DFT results

At the optB86b-vdW level, Ga2OTi6 (Fm-3m, #225) (remark: doubtful: it includes the strain energy of another functional's geometry) shows a formation energy of -0.9 eV per atom.